Computed values

compound	space group	functional	atomic volume [Å^3/atom]
Pb$_{6}$CdS$_{7}$	#139	HSE	26
CsRb$_{5}$Au$_{4}$I$_{2}$	#5	GGA-PBEsol	44